* W2HfSi6 (space group C2/m, #12): GGA-PBE mean distance from the Hf site to its 10 nearest neighbours 2.760 Å
* HfW3Ge2Si6 (space group Cm, #8): GGA-PBEsol mean distance from the Hf site to its 10 nearest neighbours 2.690 Å